First-principles data

With r2SCAN, we obtain for a neutral indium antisite on the calcium site in hexagonal ordered Sr0.5Ca0.5Pd2In (P-6m2, hexagonal) (32-atom simulation cell, with respect to the elemental phases) (remark: doubtful) a defect formation energy of 1.07 eV.

Calculations on orthorhombic TaAsTe (001) (Immm, orthorhombic) (d_slab = 12.9 Å) with MS0 (remark: doubtful) yield a density of states within about 0.2 eV of the Fermi level of 0.620 states/eV per atom.